The band of the In-O stretch of O bonded to Hf and In (one mode per cell) at the reacting site after the step Hf-O-H* + InMe3 → Hf-O-InMe2* + CH4 (earlier: HfCl4 binds at O-H and loses Cl as HCl, then H2O replaces the grafted group's Cl with OH, releasing HCl (three times)) on OH-terminated α-cristobalite SiO2(101) with 4.9 single Si-OH groups per nm² (cell covering 1.6 square nanometres) was studied in DFT (PBEsol) (remark: not checked against measurements; noisy force constants; the product may have lower forms; less sure, as it couples to atoms that were held; rough, from few k-points), where its sum of the two in-plane components of the infrared intensity per cell equals 120 km/mol.